At the DFT (r2SCAN) level, S on O's site in alpha-Al2O3 [R-3c] (net spin 1 μB at charge +5 and 0 μB at charge +4) (remark: it has rearranged away from the named sites; an unsure charge correction; such energies were too low in their lab check) shows a photon energy of vertical emission on electron capture at charge +5, if radiative of 5.37 eV and an E_abs for hole photoemission to the valence band from q = +5 (vertical) of 1.78 eV.
At the DD-r²SCAN level, a gallium–vacancy defect pair (Ga_Zn–Vac_O) in indium gallium zinc oxide [P2/m, no. 10] (with its cations ordered, on the O site with 3 In + 1 Zn neighbours at a mean 2.12 Å, net spin 1 μB at charge +2 and 0 μB at charge +1, in a metastable form at charge +1) (remark: one charge is never the lowest (negative U); the pair isn't bound at some charges; such values missed their lab check) shows a photon energy of vertical emission on electron capture at charge +2, if radiative of 0.27 eV, a vertical photoionization energy for electron emission from charge state +1 of 2.93 eV, a vertical emission energy for recombination of a valence band hole with the defect in charge state +1 of 1.15 eV and an E_abs for hole photoemission to the valence band from q = +2 (vertical) of 3.81 eV.